According to r2SCAN+rVV10, C9H14AgN5S3 (P63/m) has an average volume per atom of 9.8 Å³/atom.